At the r2SCAN-D4//ωB97X-D3(BJ) level, the unimolecular decomposition of TaOF₂(g) to TaOF(g) and F(g) (remark: not checked against measurements) shows a 0 K bond dissociation energy of 6.81 eV.
According to ωB97M-V//ωB97X-D3(BJ), the gas-phase dissociation BH(AsH3) → BH + AsH3 (remark: not checked against measurements; a ground state's spin is unsure; a species has a lower, rearranged form; the neutral has a lower form) has a 0 K bond dissociation energy of 0.16 eV.
According to PBE0-D3(BJ)//ωB97X-D3(BJ), the unimolecular decomposition of SiHF₂I(g) to SiHFI(g) and F(g) (remark: not checked against measurements) has a 0 K bond dissociation energy of 6.39 eV.
At the r2SCAN-D4//ωB97X-D3(BJ) level, the gas-phase dissociation Zr(SiH3)Cl3 → ZrCl3 + SiH3 (remark: not checked against measurements) shows a 0 K bond dissociation energy of 2.23 eV.
According to CCSD(T)//ωB97X-D3(BJ), the gas-phase dissociation InH(OtBu) → InH + OtBu (remark: not checked against measurements) has a 0 K bond dissociation energy of 1.98 eV.
According to ωB97M-V//ωB97X-D3(BJ), the unimolecular decomposition of GeF₃I(g) to GeF₃(g) and I(g) (remark: not checked against measurements) has a 0 K bond dissociation energy of 2.62 eV.
At the B2GP-PLYP-D3(BJ)//ωB97X-D3(BJ) level, the gas-phase dissociation SiCl3(NEt2) → SiCl3 + NEt2 (remark: not checked against measurements) shows a 0 K bond dissociation energy of 4.17 eV.
According to PBE0-D3(BJ)//ωB97X-D3(BJ), the gas-phase dissociation TiF4(OMe2) → TiF3(OMe2) + F (remark: not checked against measurements) has a 0 K bond dissociation energy of 5.32 eV.
According to B2GP-PLYP-D3(BJ)//ωB97X-D3(BJ), the unimolecular decomposition of AlH(OH₂)(g) to Al(OH₂)(g) and H(g) (remark: not checked against measurements; a structure keeps a stray imaginary mode) has a 0 K bond dissociation energy of 3.01 eV.
At the r2SCAN-D4//ωB97X-D3(BJ) level, the gas-phase dissociation RhCp(CO)(py) → RhCp(CO) + pyridine (py: pyridine) (remark: not checked against measurements; a ground state's spin is unsure) shows a 0 K bond dissociation energy of 1.63 eV.
According to CCSD(T)//ωB97X-D3(BJ), the gas-phase dissociation tBuI → CH3CICH3 + CH3 (parent molecule: tert-butyl iodide) (remark: not checked against measurements) has a 0 K bond dissociation energy of 3.72 eV.
According to ωB97M-V//ωB97X-D3(BJ), the gas-phase dissociation SiMeI → SiMe + I (remark: not checked against measurements) has a 0 K bond dissociation energy of 3.07 eV.
According to r2SCAN-D4//ωB97X-D3(BJ), the gas-phase dissociation GeHF2Cl → GeF2Cl + H (remark: not checked against measurements) has a 0 K bond dissociation energy of 3.35 eV.
According to B2GP-PLYP-D3(BJ)//ωB97X-D3(BJ), the unimolecular decomposition of SbOBr₂(g) to SbOBr(g) and Br(g) (remark: not checked against measurements) has a 0 K bond dissociation energy of 0.97 eV.
At the PBE0-D3(BJ)//ωB97X-D3(BJ) level, the gas-phase dissociation Ta(O)Me3 → Ta(O)Me2 + CH3 (remark: not checked against measurements) shows a 0 K bond dissociation energy of 3.43 eV.
According to PBE0-D3(BJ)//ωB97X-D3(BJ), the gas-phase dissociation MnCl(CO) → MnCl + CO (remark: not checked against measurements) has a 0 K bond dissociation energy of 0.74 eV.